Simulation summary

| compound | space group | system | functional | remark | μ_Zn in the PAW sphere at defect charge state q = +2 [μ_B] | μ_Zn in the PAW sphere at defect charge state q = 0 [μ_B] |
|---|---|---|---|---|---|---|
| Aurivillius-phase Ta2Bi2SrO9 | Cmc21, no. 36 | Zn_{Ta} | r2SCAN | this charge state isn't settled | 0.01 | 0.00 |